Relaxed structures from a DFT study of interstitial H in amorphous In-W oxide (In:W = 5:1)

They can include metastable forms and reference structures, such as a clean host or a free molecule. Learned potentials proposed many of the starting structures, and made any amorphous part.

A periodic cell (HIn50O105W10, charge -1), relaxed in r2SCAN:
166
Lattice="13.2757 0 0 0 13.2757 0 0 0 13.2757" pbc="T T T"
W 4.782 11.632 0.039
O 3.478 13.126 -0.001
In 10.329 11.731 0.114
In 1.424 0.235 0.206
O 3.292 10.493 0.613
In 5.36 4.224 0.782
O 5.821 7.944 0.814
O 9.357 5.522 0.897
In 0.335 3.168 0.958
O 0.996 9.01 1.047
O 13.13 1.162 1.193
O 10.144 1.509 1.229
O 11.839 6.39 1.229
O 3.991 5.815 1.294
O 11.543 9.434 1.443
O 1.021 11.714 1.613
O 4.091 2.74 1.687
O 5.29 12.02 1.695
O 7.378 0.935 2.037
W 4.707 7.27 1.992
W 2.07 10.332 2.006
O 9.218 11.499 2.05
W 10.577 5.322 2.18
H 9.985 12.109 2.17
In 12.164 12.952 2.235
O 2.273 0.906 2.446
O 6.593 4.282 2.425
In 12.815 8.046 2.4
O 12.082 4.137 2.52
O 1.585 3.505 2.636
O 3.374 8.358 2.563
O 9.604 3.797 2.813
In 7.777 2.716 3.048
O 0.838 6.634 3.143
W 3.029 2.296 3.167
In 10.631 10.127 3.243
O 3.168 11.101 3.242
O 10.383 6.436 3.525
O 5.555 6.727 3.454
O 1.214 9.408 3.518
In 8.306 12.93 3.472
In 4.839 12.226 3.787
In 0.47 4.76 3.875
O 12.296 11.385 3.857
O 11.852 0.862 3.999
O 4.438 1.11 3.967
In 10.842 2.616 4.031
O 6.84 11.633 4.052
O 3.773 4.031 4.212
O 8.964 1.418 4.328
In 5.695 4.699 4.288
O 11.826 8.631 4.301
O 9.241 8.851 4.298
In 2.183 7.573 4.394
O 9.618 11.626 4.67
O 2.109 2.312 4.916
O 6.758 2.994 4.901
O 12.565 3.583 5.125
In 7.961 10.275 5.148
In 0.13 10.12 5.178
O 6.324 8.867 5.322
W 10.295 7.626 5.442
In 11.403 12.574 5.413
O 9.818 3.565 5.64
O 1.564 5.619 5.592
O 3.77 7.997 5.72
O 9.005 6.539 5.835
In 5.154 1.336 5.908
O 4.948 12.354 5.889
In 0.307 1.926 5.977
O 11.718 6.491 5.955
O 0.987 8.372 6.028
O 5.641 5.949 6.095
O 0.095 13.212 6.077
In 2.766 3.994 6.214
In 8.275 2.486 6.368
W 5.58 7.726 6.44
O 4.777 3.304 6.629
O 1.896 10.941 6.572
O 7.024 0.908 6.746
In 11.251 4.44 6.734
O 12.175 10.89 6.727
O 10.236 8.708 6.896
O 10.463 0.233 7.048
In 0.365 6.697 7.116
O 7.861 10.675 7.172
In 2.575 9.034 7.316
In 3.455 12.179 7.377
O 3.894 0.952 7.548
O 11.963 2.407 7.473
O 1.511 2.789 7.542
O 7.253 4.258 7.479
O 7.152 7.639 7.556
In 6.828 12.377 7.637
In 0.409 12.18 7.807
W 5.474 4.278 8.026
O 3.713 5.068 7.98
O 12.733 5.096 8.05
O 4.72 8.373 7.977
O 10.015 5.036 8.434
In 11.615 9.77 8.403
O 9.315 2.165 8.496
O 1.988 7.346 8.458
W 10.872 1.113 8.557
In 8.097 5.974 8.557
In 8.305 9.178 8.575
O 5.108 11.697 8.62
O 12.508 7.907 8.717
O 12.658 0.47 9.02
O 2.09 12.773 8.976
In 2.663 1.601 9.096
In 13.24 3.354 9.071
O 5.792 5.782 9.146
O 2.945 10.049 9.068
O 5.475 3.063 9.328
O 13.08 10.966 9.408
In 11.233 6.41 9.542
In 3.876 6.722 9.496
O 9.314 7.505 9.498
O 9.91 10.196 9.576
O 7.266 12.925 9.667
In 4.923 9.867 9.762
O 10.338 13.099 9.808
O 11.452 2.578 9.991
In 9.679 3.627 10.107
O 1.596 3.013 10.231
O 7.02 9.768 10.151
In 0.92 7.499 10.323
O 7.895 4.683 10.362
In 5.275 12.956 10.381
O 12.991 5.784 10.578
In 1.982 11.073 10.595
O 4.012 1.228 10.675
In 8.723 11.925 10.693
O 4.828 8.082 10.846
In 12.37 12.481 10.77
O 2.505 6.199 10.924
In 6.067 3.924 11.181
O 10.379 5.357 11.337
O 4.092 11.333 11.272
In 9.893 8.928 11.416
O 1.109 9.254 11.368
In 2.101 4.345 11.766
O 0.917 12.36 11.822
O 11.676 7.918 11.868
O 9.17 2.626 12
In 6.482 8.516 12.022
O 11.625 10.893 11.977
O 11.676 0.612 12.201
O 4.143 3.935 12.156
O 8.349 7.76 12.222
In 8.513 5.725 12.265
O 8.946 10.58 12.254
O 5.969 12.897 12.434
O 9.113 0.014 12.467
In 12.139 5.734 12.489
In 3.967 1.832 12.707
O 6.536 5.305 12.678
O 6.132 2.428 12.78
In 12.862 9.458 12.805
W 10.615 1.898 12.862
O 5.872 10.278 12.942
O 1.909 2.291 12.972
O 11.642 3.375 13.078
O 0.674 4.906 13.154
In 7.44 0.89 13.262

A periodic cell (HIn50O105W10, charge -1), relaxed in HSE06:
166
Lattice="13.2757 0 0 0 13.2757 0 0 0 13.2757" pbc="T T T"
In 7.414 0.833 0.028
O 3.492 13.111 0.005
W 4.773 11.6 0.053
In 10.331 11.773 0.106
In 1.444 0.225 0.201
O 3.291 10.473 0.62
In 5.356 4.186 0.793
O 5.777 7.925 0.789
O 9.395 5.478 0.899
In 0.364 3.152 0.952
O 0.977 9.03 1.05
O 13.171 1.15 1.199
O 10.121 1.537 1.197
O 11.851 6.382 1.205
O 3.995 5.787 1.287
O 11.543 9.411 1.46
O 1.053 11.71 1.622
O 4.091 2.735 1.724
O 5.286 11.994 1.694
W 4.693 7.244 1.977
W 2.069 10.325 2.014
O 9.217 11.51 2.046
O 7.401 0.935 2.062
W 10.612 5.306 2.18
H 9.973 12.119 2.168
In 12.145 12.976 2.224
O 6.592 4.247 2.424
In 12.817 8.035 2.395
O 2.281 0.914 2.49
O 12.11 4.154 2.51
O 1.597 3.511 2.636
O 3.362 8.314 2.563
O 9.637 3.8 2.854
In 7.802 2.721 3.061
W 3.034 2.301 3.183
O 0.819 6.637 3.179
In 10.639 10.139 3.228
O 3.187 11.079 3.23
O 5.57 6.709 3.412
O 10.423 6.439 3.495
O 1.223 9.413 3.524
In 8.314 12.931 3.494
In 4.838 12.221 3.796
In 0.485 4.747 3.884
O 12.291 11.383 3.86
O 11.806 0.851 3.983
O 4.43 1.103 3.995
In 10.829 2.611 4.091
O 6.841 11.643 4.061
O 3.793 4.02 4.24
In 5.704 4.696 4.277
O 11.83 8.632 4.296
O 9.26 8.88 4.279
O 8.948 1.422 4.352
In 2.176 7.576 4.406
O 9.618 11.639 4.672
O 2.1 2.345 4.919
O 6.777 3.019 4.904
O 12.561 3.578 5.123
In 7.963 10.271 5.129
In 0.107 10.099 5.171
O 6.321 8.856 5.321
W 10.311 7.642 5.422
In 11.411 12.573 5.409
O 1.561 5.61 5.602
O 9.829 3.542 5.701
O 3.767 8.001 5.721
O 9.011 6.572 5.752
In 5.139 1.336 5.925
O 4.951 12.354 5.896
In 0.326 1.941 5.993
O 11.709 6.49 5.961
O 0.987 8.373 6.031
O 5.64 5.97 6.065
O 0.084 13.236 6.087
In 2.781 4.003 6.224
In 8.252 2.491 6.375
W 5.582 7.727 6.435
O 1.905 10.941 6.588
O 4.79 3.301 6.66
O 12.186 10.888 6.724
O 7.002 0.917 6.772
In 11.255 4.458 6.756
O 10.239 8.703 6.873
O 10.505 0.247 7.058
In 0.352 6.703 7.117
O 7.831 10.672 7.148
In 2.572 9.033 7.314
In 3.447 12.183 7.367
O 3.855 0.95 7.525
O 11.983 2.42 7.469
O 1.526 2.795 7.545
O 7.25 4.274 7.496
O 7.147 7.637 7.548
In 6.795 12.364 7.62
In 0.404 12.185 7.801
W 5.486 4.282 8.042
O 3.732 5.072 7.973
O 4.715 8.368 7.964
O 12.747 5.098 8.058
O 10.012 5.091 8.445
In 11.604 9.79 8.406
W 10.898 1.142 8.549
O 9.344 2.177 8.499
O 1.975 7.349 8.452
In 8.076 5.994 8.603
In 8.27 9.198 8.569
O 5.085 11.685 8.616
O 12.488 7.928 8.702
O 12.673 0.498 9.023
O 2.085 12.762 8.962
In 2.661 1.573 9.101
In 13.265 3.353 9.055
O 5.791 5.8 9.123
O 2.918 10.012 9.089
O 5.488 3.092 9.353
O 13.052 10.998 9.402
In 3.863 6.709 9.479
O 9.288 7.537 9.51
In 11.216 6.463 9.561
O 9.886 10.207 9.551
O 7.256 12.858 9.653
In 4.892 9.844 9.751
O 10.367 13.133 9.8
O 11.471 2.618 9.962
In 9.7 3.662 10.091
O 6.967 9.697 10.138
O 1.611 3.005 10.221
In 0.938 7.511 10.318
O 7.899 4.692 10.373
In 5.285 12.901 10.397
O 4.041 1.192 10.648
O 12.962 5.866 10.592
In 1.972 11.058 10.598
In 8.783 11.981 10.671
O 4.778 8.064 10.839
In 12.405 12.525 10.775
O 2.493 6.168 10.891
In 6.111 3.872 11.214
O 10.372 5.379 11.343
O 4.088 11.306 11.278
In 9.811 8.913 11.395
O 1.065 9.256 11.369
In 2.133 4.325 11.758
O 0.965 12.412 11.782
O 11.597 7.963 11.867
O 9.191 2.652 11.957
In 6.424 8.495 12.004
O 11.688 10.986 12.032
O 11.667 0.65 12.192
O 4.164 3.902 12.159
O 8.286 7.747 12.217
O 8.986 10.62 12.21
In 8.517 5.723 12.293
O 5.964 12.861 12.445
O 9.097 0.04 12.462
In 12.137 5.721 12.486
In 3.977 1.798 12.668
O 6.566 5.233 12.709
W 10.603 1.925 12.845
O 6.13 2.376 12.789
In 12.813 9.449 12.806
O 5.86 10.259 12.948
O 1.94 2.268 12.972
O 11.645 3.375 13.084
O 0.673 4.857 13.108

A periodic cell (HIn50O105W10, charge -1), relaxed in r2SCAN:
166
Lattice="13.2757 0 0 0 13.2757 0 0 0 13.2757" pbc="T T T"
In 1.239 0.101 0.048
O 11.771 3.328 0.073
In 9.963 11.188 0.075
O 3.34 10.406 0.635
O 5.818 7.843 0.744
In 5.204 4.101 0.823
O 9.367 5.594 0.909
In 0.486 3.123 0.974
O 0.994 9.057 1.032
O 11.878 6.372 1.23
O 13.085 1.081 1.28
O 3.916 5.766 1.265
O 11.57 9.512 1.33
O 10.405 1.28 1.607
O 5.261 12.047 1.59
O 1.121 11.759 1.664
O 7.599 0.953 1.813
O 3.793 2.647 1.752
W 4.685 7.213 1.934
W 2.18 10.322 2.003
O 9.492 11.439 1.979
W 10.574 5.344 2.195
In 12.851 8.085 2.347
O 6.457 4.168 2.474
O 3.387 8.339 2.507
O 12.013 4.158 2.642
O 1.486 3.494 2.744
O 9.522 3.854 2.803
In 0.077 0.028 3.041
O 1.998 0.846 3.024
In 7.728 2.643 3.024
In 8.644 12.947 3.135
O 0.822 6.639 3.159
In 10.802 10.3 3.177
O 3.249 11.095 3.263
W 2.988 2.348 3.35
O 5.511 6.661 3.404
O 10.435 6.516 3.498
O 1.284 9.401 3.52
In 4.943 12.278 3.686
O 12.502 11.572 3.869
O 4.425 1.121 4.007
In 10.787 2.662 4.021
In 0.395 4.798 3.954
O 7.001 11.878 4.031
O 3.76 3.926 4.186
O 11.908 8.756 4.227
O 9.347 8.906 4.159
O 12.021 1.057 4.309
O 8.992 1.396 4.281
In 5.687 4.652 4.344
In 2.185 7.577 4.388
O 9.761 11.666 4.591
O 6.71 2.891 4.932
In 8.043 10.306 4.901
O 2 2.48 5.09
O 12.497 3.674 5.229
O 6.374 8.884 5.245
In 0.244 10.172 5.178
W 10.32 7.656 5.33
In 11.418 12.596 5.503
O 1.564 5.659 5.629
O 9.744 3.557 5.664
O 9.01 6.596 5.676
O 3.797 8.017 5.664
In 5.122 1.433 5.95
O 11.72 6.546 5.927
O 4.943 12.285 5.876
O 5.609 5.95 6.047
O 1.005 8.39 6.038
In 0.197 1.967 6.083
O 0.166 13.213 6.115
In 8.238 2.45 6.427
In 2.642 4.035 6.403
W 5.634 7.745 6.375
O 4.683 3.412 6.606
O 1.907 10.976 6.558
O 12.208 10.878 6.688
In 11.183 4.424 6.779
O 10.217 8.735 6.821
O 7.928 10.628 6.95
O 6.917 0.954 6.974
In 0.347 6.733 7.125
In 6.689 12.209 7.098
O 10.441 0.135 7.162
In 2.647 9.072 7.253
O 7.221 7.533 7.433
O 3.758 0.968 7.458
O 7.183 4.209 7.5
In 3.488 12.172 7.528
O 11.904 2.387 7.552
O 1.433 2.795 7.685
In 0.417 12.181 7.848
O 4.816 8.449 7.889
W 5.405 4.377 8.034
O 3.662 5.207 7.994
O 12.711 5.101 8.051
In 8.443 9.057 8.275
In 11.66 9.705 8.327
O 9.267 2.118 8.52
O 9.967 4.908 8.487
O 2.011 7.482 8.482
W 10.823 1.081 8.648
In 8.075 5.879 8.656
O 12.484 7.822 8.731
O 5.372 11.995 8.725
O 3.144 10.305 8.869
O 12.599 0.387 9.066
O 5.815 5.892 9.071
O 2.054 12.792 9.062
In 2.693 1.599 9.156
In 13.194 3.372 9.173
O 5.24 3.182 9.319
O 9.379 7.428 9.424
O 9.924 10.102 9.444
O 13.052 10.908 9.393
In 11.242 6.236 9.543
In 3.91 6.857 9.499
In 5.025 10.069 9.776
O 7.098 9.669 9.855
O 11.408 2.555 10.043
O 10.256 13.18 9.993
In 5.96 0.211 10.218
O 1.579 2.979 10.31
In 9.558 3.419 10.292
In 0.864 7.459 10.31
In 8.286 11.509 10.292
O 7.867 4.601 10.407
O 4.133 1.124 10.618
O 13.023 5.653 10.588
In 2.018 11.046 10.559
O 4.859 8.227 10.787
In 12.215 12.375 10.777
O 7.245 1.73 10.911
O 2.529 6.275 10.904
In 9.875 8.712 11.217
In 6.123 3.509 11.271
O 1.131 9.232 11.294
O 4.009 11.203 11.348
O 10.379 5.239 11.4
H 9.543 0.008 11.733
In 2.14 4.42 11.704
O 11.733 7.867 11.805
O 0.745 12.074 11.846
In 6.524 8.527 11.997
O 8.706 10.288 12.012
O 11.46 10.822 12.003
O 4.077 3.815 12.144
O 8.306 7.596 12.088
O 11.826 0.606 12.283
In 8.451 5.582 12.313
O 9.384 2.5 12.44
O 5.98 12.898 12.357
In 12.159 5.672 12.513
In 3.855 1.69 12.647
O 6.541 4.985 12.723
In 12.895 9.498 12.734
O 9.305 13.173 12.679
O 5.912 10.274 12.885
In 7.498 1.076 12.997
O 1.814 2.094 12.955
O 0.741 4.874 13.15
O 5.83 2.291 13.184
W 4.809 11.668 13.153
O 3.342 13.005 13.227
W 10.861 1.764 13.256

A periodic cell (HIn50O105W10, charge -1), relaxed in HSE06:
166
Lattice="13.2757 0 0 0 13.2757 0 0 0 13.2757" pbc="T T T"
In 9.963 11.323 0.034
In 1.291 0.077 0.077
O 11.788 3.368 0.073
O 3.344 10.38 0.647
In 5.197 4.057 0.824
O 5.776 7.798 0.765
In 0.523 3.087 0.94
O 9.391 5.593 0.911
O 1 9.049 1.046
O 11.901 6.337 1.225
O 13.155 1.049 1.288
O 3.908 5.72 1.275
O 11.603 9.436 1.399
O 10.409 1.345 1.519
O 5.265 12.003 1.595
O 1.154 11.733 1.675
O 7.62 0.962 1.808
O 3.782 2.634 1.8
W 4.653 7.163 1.952
W 2.184 10.292 2.008
O 9.57 11.502 1.956
W 10.586 5.353 2.204
In 12.869 8.065 2.388
O 6.436 4.131 2.477
O 3.365 8.282 2.514
O 1.48 3.47 2.729
O 11.995 4.168 2.678
O 9.523 3.884 2.831
In 7.75 2.651 3.02
In 0.072 0.027 3.052
O 1.997 0.83 3.081
In 8.641 12.943 3.134
O 0.816 6.622 3.203
In 10.81 10.301 3.167
O 3.269 11.044 3.258
W 2.978 2.327 3.372
O 5.491 6.622 3.404
O 10.462 6.544 3.478
O 1.287 9.39 3.537
In 4.939 12.247 3.699
O 12.51 11.571 3.877
O 4.411 1.093 4.034
In 10.787 2.679 4.042
In 0.412 4.762 3.957
O 7.003 11.848 3.984
O 9.358 8.934 4.148
O 9.005 1.403 4.244
O 3.762 3.891 4.219
O 12.006 1.056 4.3
In 5.68 4.624 4.343
O 11.906 8.76 4.263
In 2.171 7.567 4.423
O 9.762 11.675 4.578
O 6.724 2.894 4.933
In 8.041 10.307 4.888
O 1.963 2.511 5.081
O 12.495 3.678 5.242
O 6.368 8.857 5.25
In 0.234 10.159 5.188
W 10.329 7.678 5.325
In 11.414 12.591 5.499
O 9.008 6.636 5.61
O 9.76 3.536 5.701
O 1.55 5.642 5.652
O 3.792 8.005 5.673
O 4.96 12.251 5.879
In 5.131 1.426 5.952
O 5.609 5.946 6.033
O 11.693 6.549 5.957
In 0.184 1.963 6.075
O 1.005 8.384 6.054
O 0.145 13.217 6.122
In 8.228 2.467 6.433
In 2.645 4.027 6.405
W 5.632 7.728 6.374
O 4.687 3.397 6.629
O 1.91 10.965 6.568
O 12.209 10.874 6.691
In 11.195 4.43 6.798
O 10.196 8.739 6.813
O 6.936 0.936 6.928
O 7.906 10.627 6.925
In 0.331 6.735 7.136
In 6.682 12.205 7.121
O 10.471 0.14 7.174
In 2.649 9.07 7.255
O 3.772 0.949 7.445
O 7.213 7.523 7.432
O 11.913 2.402 7.543
O 7.179 4.213 7.513
In 3.487 12.161 7.509
O 1.447 2.767 7.667
In 0.404 12.187 7.847
O 4.812 8.428 7.878
W 5.409 4.369 8.04
O 3.67 5.195 7.985
O 12.719 5.103 8.088
In 8.428 9.059 8.253
In 11.644 9.731 8.343
O 9.295 2.138 8.521
O 9.975 4.959 8.49
O 2.005 7.491 8.484
W 10.833 1.091 8.647
In 8.061 5.89 8.678
O 12.477 7.856 8.719
O 5.357 11.987 8.722
O 3.144 10.287 8.882
O 2.059 12.78 9.016
O 12.616 0.434 9.059
In 2.688 1.571 9.134
In 13.213 3.329 9.133
O 5.804 5.887 9.061
O 5.252 3.198 9.33
O 9.353 7.435 9.427
O 9.899 10.09 9.435
O 13.006 10.954 9.394
In 11.249 6.288 9.55
In 3.898 6.843 9.466
O 7.09 9.671 9.825
In 5.026 10.06 9.778
O 11.428 2.587 10.024
O 10.283 13.213 9.982
In 5.944 0.164 10.241
In 9.608 3.493 10.248
O 1.604 2.999 10.273
In 0.893 7.506 10.316
In 8.267 11.484 10.27
O 7.877 4.603 10.41
O 4.124 1.092 10.587
O 13.006 5.787 10.627
In 2.036 11.049 10.567
O 4.832 8.21 10.76
In 12.267 12.444 10.793
O 7.185 1.69 10.942
O 2.537 6.28 10.885
In 9.774 8.682 11.218
In 6.143 3.49 11.277
O 1.068 9.272 11.314
O 10.382 5.279 11.397
O 4.021 11.17 11.357
H 9.5 0.08 11.665
In 2.171 4.426 11.674
O 0.843 12.232 11.744
O 11.624 7.935 11.837
In 6.405 8.439 12.048
O 8.773 10.337 11.998
O 4.09 3.801 12.133
O 8.209 7.573 12.072
O 11.591 10.998 12.159
O 11.819 0.702 12.252
In 8.457 5.568 12.331
O 9.374 2.589 12.37
O 5.987 12.843 12.371
In 12.165 5.655 12.524
In 3.854 1.664 12.59
O 9.287 13.261 12.617
O 6.569 4.922 12.745
In 12.825 9.459 12.782
O 1.848 2.061 12.944
O 5.906 10.233 12.896
In 7.45 1.053 13.009
O 0.758 4.826 13.104
W 10.83 1.847 13.185
O 5.787 2.251 13.198
W 4.816 11.63 13.173
O 3.383 12.982 13.234
